First-principles data

Formula	System	Functional	Remark	Result
Si(100)-(2×1), with one H on each dimer atom, after replacing 1.7 H per nm² by Cl	1.18 nm² cell	HSE06//r2SCAN+rVV10	r2SCAN+rVV10 missed its lab check on level shifts	valence band edge of the slab, referenced to the vacuum level -5.86 eV; conduction band minimum of the slab relative to vacuum -4.02 eV
bcc W(100) surface with randomly deposited N at a coverage of 8.1 atoms/nm² after annealing	mean of 2 samples, 161 Å² surface cell	PBEsol + Boltzmann transport	the same calculation in r2SCAN missed its lab check; the bare face reconstructs in this cell	1 − p, with p the Fuchs specularity parameter (0 for specular reflection) 0.815; resistivity increase due to surface scattering times film thickness, per surface, for thick films 14.11 μΩ cm nm
gas-phase dissociative electron attachment e⁻ + SiMe3(Me-amd) → SiMe3 + Me-amd⁻	Me-amd: N,N'-dimethylacetamidinato	B2GP-PLYP-D3(BJ)//ωB97X-D3(BJ)	not checked against measurements	thermodynamic threshold (T = 0 K) 2.41 eV
entrance-channel complex of the gas-phase HfI₄ + HOSiH₂OSiH₂OH → Hf(OSiH₂OSiH₂OH)I₃ + HI reaction	singlet; path: proton relay through the neighboring OH; second reactant: a molecular model of a pair of neighbouring silanols; surface modeled: silica	ωB97M-V//ωB97X-D3(BJ)	not checked against measurements	ΔH_298 with respect to the isolated reactants -121.1 kJ mol⁻¹